Crystal	Case	Functional	Remark	Result
polar orthorhombic Hf0.5Zr0.5O2 (space group 29) with cation-site Ga at 6.25% and compensating O vacancies on 1.56% of the O sublattice	(001)-oriented film at -2% epitaxial strain, biaxial, one Hf15Zr15Ga2O63 special quasirandom structure, uniform switching through the Pbcm phase, oxygen ions passing through the cation planes	DFT (LDA)	not checked against measurements	polarization reversal barrier 120.2 meV per formula unit; ΔE(reversed − initial), same dopant site occupancy 9.2 meV per formula unit; ½ΔP on switching, c-axis component 70.8 μC/cm²
zinc- and hafnium-codoped wurtzite AlN, with 25% and 25% of cation sites occupied, respectively	fully relaxed, one Al24Zn12Hf12N48 SQS, uniform switching through the layered hexagonal (P6_3/mmc) structure	DFT (r2SCAN)	not checked against measurements	polarization reversal barrier 125.2 meV per formula unit; ΔE(reversed − initial), same dopant site occupancy -7.1 meV per formula unit; ½ΔP on switching, c-axis component 111.3 μC/cm²
cation–anion codoped Pca2₁ Hf0.5Zr0.5O2 (Ga on 6.25% of cation sites, F on 3.12% of anion sites)	zero stress, single Hf15Zr15Ga2O62F2 SQS, lowest-energy unconstrained switching path found, 32 f.u. reversed	DFT (LDA)	not checked against measurements	polarization reversal barrier 42.7 meV per formula unit
Mg-substituted wurtzite ZnO (16.7% cation-site substitution)	(0001) layer, +2% biaxial strain, one quasi-random Zn40Mg8O48 structure, lowest polarization-inversion path found with no constraint on the path, 48 formula units	HSE06 on r²SCAN+rVV10 geometries	not checked against measurements	polarization reversal barrier 49.2 meV per formula unit
Sc/Nb co-substituted Pca2₁ HfO2 (Sc on 12.5% of cation sites, Nb on 12.5% of cation sites)	zero stress, single Hf24Sc4Nb4O64 SQS cell, homogeneous polarization switching with polar and spacer layers interchanged	r²SCAN+rVV10	not checked against measurements	polarization reversal barrier 74.0 meV per formula unit; ΔE(reversed − initial), same dopant site occupancy 2.7 meV per formula unit; ½ΔP on switching, c-axis component 55.0 μC/cm²
B-substituted wurtzite Al0.67Sc0.33N (16.7% cation-site substitution)	film orientation (0001), biaxial strain +1%, one Al24Sc16B8N48 SQS, switching path: uniform, via layered hexagonal	DFT-PBEsol	not checked against measurements	polarization reversal barrier 181.5 meV per formula unit; ΔE(reversed − initial), same dopant site occupancy 55.7 meV per formula unit
In-substituted wurtzite AlN (25% cation-site substitution)	zero stress, single Al36In12N48 SQS, lowest-energy unconstrained switching path found, 48 f.u. reversed	DFT (r2SCAN)	not checked against measurements	polarization reversal barrier 93.6 meV per formula unit
polar orthorhombic (Pca21) HfO2 with Ba on 6.25% of the cation sites and compensating vacancies on 3.12% of the O sites	stress-free, one quasi-random Hf30Ba2O62 cell, uniform polarization reversal with oxygen crossing the cation planes, through Pbcm	r²SCAN+rVV10	not checked against measurements	polarization reversal barrier 139.2 meV per formula unit; ΔE(reversed − initial), same dopant site occupancy 0.0 meV per formula unit; ½ΔP on switching, c-axis component 61.2 μC/cm²
zinc- and vanadium-codoped wurtzite AlN, with 8.33% and 4.17% of cation sites occupied, respectively	zero stress, single Al42Zn4V2N48 SQS, lowest-energy unconstrained switching path found, 48 f.u. reversed	DFT (LDA)	not checked against measurements	polarization reversal barrier 88.7 meV per formula unit
ferroelectric Pca21-phase ZrO2 with uncompensated V_O (3.12% of O sites)	unclamped Zr32O62 supercell, homogeneous polarization inversion via centrosymmetric Pbcm, O shifting across the cation planes	r²SCAN+rVV10	not checked against measurements	polarization reversal barrier 109.4 meV per formula unit; ΔE(reversed − initial), same dopant site occupancy 2.0 meV per formula unit; ½ΔP on switching, c-axis component 64.5 μC/cm²
In-substituted wurtzite GaN (16.7% cation-site substitution)	fully relaxed, one Ga40In8N48 SQS, uniform switching through the layered hexagonal (P6_3/mmc) structure	HSE06 on r²SCAN+rVV10 geometries	not checked against measurements	polarization reversal barrier 461.7 meV per formula unit
Sc-substituted wurtzite GaN (16.7% cation-site substitution)	film orientation (0001), biaxial strain -3%, one Ga40Sc8N48 SQS, switching path: uniform, via layered hexagonal	DFT (LDA)	not checked against measurements	polarization reversal barrier 601.7 meV per formula unit; ΔE(reversed − initial), same dopant site occupancy 0.7 meV per formula unit
titanium-doped HfO2 in the polar Pca2_1 phase, Ti on 6.25% of cation sites	(001) layer, -3% biaxial strain, one quasi-random Hf30Ti2O64 structure, lowest polarization-inversion path found with no constraint on the path, 32 formula units	r²SCAN+rVV10	not checked against measurements; the path passes a structure below both polar states	polarization reversal barrier 27.7 meV per formula unit
cerium-doped Hf0.5Zr0.5O2 in the polar Pca2_1 phase, Ce on 18.8% of cation sites	zero stress, single Hf13Zr13Ce6O64 SQS, lowest-energy unconstrained switching path found, 32 f.u. reversed	DFT (r2SCAN)	not checked against measurements	polarization reversal barrier 19.7 meV per formula unit
cerium-doped ZrO2 in the polar Pca2_1 phase, Ce on 6.25% of cation sites	(111)-oriented film at -1% epitaxial strain, biaxial, one Zr30Ce2O64 special quasirandom structure, uniform switching in which polar layers become spacers and vice versa	HSE06 on r²SCAN+rVV10 geometries	not checked against measurements	polarization reversal barrier 28.3 meV per formula unit
polar orthorhombic HfO2 (space group 29) with cation-site Sm at 6.25% and compensating O vacancies on 1.56% of the O sublattice	zero external stress, single Hf30Sm2O63 SQS cell, concerted ferroelectric switching via tetragonal geometry	DFT-PBEsol	not checked against measurements; the tetragonal structure is distorted	polarization reversal barrier 66.0 meV per formula unit; ΔE(reversed − initial), same dopant site occupancy 25.4 meV per formula unit; ½ΔP on switching, c-axis component 49.1 μC/cm²
polar orthorhombic (Pca21) ZrO2 with Ge on 6.25% of the cation sites and uncompensated vacancies on 3.12% of the O sites	stress-free, one quasi-random Zr30Ge2O62 cell, uniform polarization reversal with oxygen crossing the cation planes, through Pbcm	DFT (LDA)	not checked against measurements	polarization reversal barrier 119.6 meV per formula unit; ΔE(reversed − initial), same dopant site occupancy -2.2 meV per formula unit; ½ΔP on switching, c-axis component 69.9 μC/cm²
polar orthorhombic (Pca21) Hf0.5Zr0.5O2 with Ca on 3.12% of the cation sites and compensating vacancies on 1.56% of the O sites	(001) film at +2% biaxial strain, one quasi-random Zr16Hf15CaO63 cell, uniform polarization reversal with the polar and spacer layers swapping roles	r²SCAN+rVV10	not checked against measurements; the path passes a structure below both polar states	polarization reversal barrier 16.7 meV per formula unit
wurtzite AlN with Mg on 25% of the cation sites and Ta on 12.5% of the cation sites	(0001) film at 0% biaxial strain, one quasi-random Al30Mg12Ta6N48 cell, lowest unconstrained path found for polarization reversal in 48 formula units	HSE06 on r²SCAN+rVV10 geometries	not checked against measurements	polarization reversal barrier 59.0 meV per formula unit
wurtzite GaN with Ca on 25% of the cation sites and Ta on 12.5% of the cation sites	stress-free, one quasi-random Ga30Ca12Ta6N48 cell, uniform polarization reversal through the layered hexagonal structure	DFT (r2SCAN)	not checked against measurements	polarization reversal barrier 230.4 meV per formula unit; ΔE(reversed − initial), same dopant site occupancy 13.6 meV per formula unit; ½ΔP on switching, c-axis component 116.7 μC/cm²
polar orthorhombic Hf0.5Zr0.5O2 (space group 29) with cation-site Fe at 18.8% and compensating O vacancies on 4.69% of the O sublattice	zero stress, single Hf13Zr13Fe6O61 SQS, homogeneous polarization switching via Pbcm, O ions crossing the cation planes	DFT-PBEsol	not checked against measurements; an electronic state is unsure	polarization reversal barrier 129.0 meV per formula unit; ΔE(reversed − initial), same dopant site occupancy 32.8 meV per formula unit; ½ΔP on switching, c-axis component 72.9 μC/cm²
polar Pca2₁ orthorhombic HfO2	stress-free, uniform polarization reversal through the tetragonal structure	HSE06 on r²SCAN+rVV10 geometries	not checked against measurements	polarization reversal barrier 80.2 meV per formula unit
La-substituted wurtzite AlN (8.33% cation-site substitution)	film orientation (0001), biaxial strain 0%, one Al44La4N48 SQS, switching path: uniform, via layered hexagonal	DFT (LDA)	not checked against measurements	polarization reversal barrier 421.3 meV per formula unit; ΔE(reversed − initial), same dopant site occupancy 1.0 meV per formula unit; ½ΔP on switching, c-axis component 128.2 μC/cm²
polar orthorhombic (Pca21) Hf0.5Zr0.5O2	(111) film at -1% biaxial strain, one quasi-random Hf16Zr16O64 cell, uniform polarization reversal with the polar and spacer layers swapping roles	DFT (r2SCAN)	not checked against measurements	polarization reversal barrier 58.1 meV per formula unit; ½ΔP on switching, c-axis component 54.0 μC/cm²